Computed values

Crystal, Space group, System, Theory, Remark, Formation energy [eV]
tetragonal perovskite lead(II) titanate, -, "neutral vacancy on the lead sublattice, biaxially strained by +2% in the (001) plane, supercell of 40 atoms, pure-element chemical potentials", GGA-PBEsol, -, 4.5
ScGaAlN3, P3m1, "neutral Ga vacancy, 24-atom cell, from the pure elements", PET-OMat-S (machine-learned potential), -, 5.1
cubic InAl₃N₄, Pm-3m, "neutral interstitial oxygen, 32 atoms per supercell, pure elements as reference", PBE+D3(BJ), doubtful: it includes the strain energy of another functional's geometry, 0.0
trigonal Ga₄TeSe₃, P3m1, "neutral vacancy on the gallium sublattice (site 1 of 4), 32 atoms per supercell, pure elements as reference", PET-OMat-S (machine-learned potential), doubtful: it includes the strain energy of another functional's geometry, 2.1
Pb2ZrTiO6, P4mm, "neutral Ti-on-Pb antisite, 30-atom cell, from the pure elements", rSCAN, doubtful: it includes the strain energy of another functional's geometry, -1.0
tetragonal Cu₂BaSe₂, I4/mmm, "neutral native selenium interstitial, 25 atoms per supercell, pure elements as reference", PW91, doubtful: it includes the strain energy of another functional's geometry, 2.5
wurtzite gallium mononitride, -, "neutral vacancy on the gallium sublattice, nitrogen-rich, 36 atoms/cell", MACE-MPA-0 (machine-learned potential), -, 4.9
orthorhombic tridymite (silicon(IV) oxide), C222₁, "neutral vacancy on the oxygen sublattice (site 3 of 3), oxygen-rich, 36 atoms/cell", GGA-PBEsol, doubtful, 5.2
rhombohedral magnesium germanium nitride, R3m, "neutral vacancy on the nitrogen sublattice (next to 3 Ge and 1 Mg), 28 atoms per supercell, pure elements as reference", PET-OMat-S (machine-learned potential), -, 2.3
GeSi2, C2/m, "neutral H interstitial, 36-atom cell, Si-rich", GGA-PBEsol, doubtful, 1.3
hexagonal AgSrAs, P6₃/mmc, "neutral arsenic-on-silver antisite defect, 24 atoms per supercell, pure elements as reference", r²SCAN+rVV10, doubtful: it includes the strain energy of another functional's geometry, 0.7
trigonal MoNbSSe₃, P3m1, "neutral vacancy on the niobium sublattice, 24 atoms per supercell, pure elements as reference", PBE+D3(BJ), -, 4.1
trigonal GeSi₄C₄Sn, P3m1, "neutral vacancy on the silicon sublattice (site 3 of 4), 30 atoms per supercell, pure elements as reference", GGA-PBE, -, 5.6
trigonal Ga₂TeSe, P-3m1, "neutral vacancy on the tellurium sublattice, 32 atoms per supercell, pure elements as reference", SevenNet-0+D3(BJ) (machine-learned potential), -, 1.7
orthorhombic AlCu₆Ti, Pmm2, "neutral vacancy on the copper sublattice (site 1 of 4), 32 atoms per supercell, pure elements as reference", GGA-PBEsol, -, 1.2
monoclinic Pt₃S₂Se₄, C2/m, "neutral platinum-on-sulfur antisite defect, 27 atoms per supercell, pure elements as reference", r²SCAN+rVV10, -, 1.3
orthorhombic Zn₂CdO₃, Cmc2₁, "neutral native cadmium interstitial, 24 atoms per supercell, pure elements as reference", GGA-PBEsol, -, 3.2
orthorhombic calcium diantimonide, Cmcm, "neutral interstitial oxygen, calcium-rich, 30 atoms/cell", PBE+D3, doubtful, -2.5
monoclinic Ge₂Si, Cm, "neutral vacancy on the germanium sublattice (next to 1 Ge and 3 Si), germanium-rich, 30 atoms/cell", SevenNet-l3i5 (machine-learned potential), -, 2.3
hexagonal WMoS₄, P-6m2, "neutral vacancy on the tungsten sublattice, 24 atoms per supercell, pure elements as reference", PBE+D3(BJ), -, 6.4
monoclinic GeSi₅N₈, Pm, "neutral germanium-on-silicon antisite defect (site 2 of 5), 28 atoms per supercell, pure elements as reference", GGA-PBEsol, -, 2.6
TlI, I4/mmm, "neutral Tl interstitial, under +1% of biaxial strain in the (001) plane, 32-atom cell, I-rich", r²SCAN, doubtful: it includes the strain energy of another functional's geometry, 3.2
Zr3TiO8, I-42m, "neutral O interstitial, 24-atom cell, from the pure elements", SevenNet-0 (machine-learned potential), -, 1.9
anhydrite-type NaO₄Cl, -, "neutral vacancy on the oxygen sublattice (site 2 of 2), 36 atoms per supercell, pure elements as reference", MACE-MPA-0+D3(BJ) (machine-learned potential), -, 0.6
rhombohedral GeBiSbTe₄, R3m, "neutral vacancy on the antimony sublattice, 28 atoms per supercell, pure elements as reference", MACE-MPA-0 (machine-learned potential), doubtful: it includes the strain energy of another functional's geometry, 0.5
A15 AuZr₃, Pm-3n, "neutral vacancy on the zirconium sublattice, zirconium-rich, 32 atoms/cell", GGA-PBEsol, -, 2.4
6H-zinc monosulfide, P6₃mc, "neutral vacancy on the sulfur sublattice (site 2 of 3), zinc-rich, 36 atoms/cell", SevenNet-0 (machine-learned potential), -, 2.3
hexagonal SnMo₃S₈, P-6m2, "neutral vacancy on the molybdenum sublattice (site 1 of 2), 36 atoms per supercell, pure elements as reference", rev-vdW-DF2, -, 5.8
rhombohedral ZnMgO₂, R-3m, "neutral vacancy on the magnesium sublattice, 64 atoms per supercell, pure elements as reference", PBEsol+D3(BJ), doubtful: it includes the strain energy of another functional's geometry, 7.6
trigonal ZnCdMgO₃, P3m1, "neutral cadmium-on-zinc antisite defect, 24 atoms per supercell, pure elements as reference", RPBE, doubtful: it includes the strain energy of another functional's geometry, 1.5
orthorhombic Al₃Ag, Cmmm, "neutral aluminum-on-silver antisite defect, silver-rich, 32 atoms/cell", SCAN, doubtful: it includes the strain energy of another functional's geometry, 0.1
Si2GeN4, P1, "neutral N vacancy (site 8 of 16), 28-atom cell, from the pure elements", PBE+D3(BJ), doubtful: it includes the strain energy of another functional's geometry, 4.4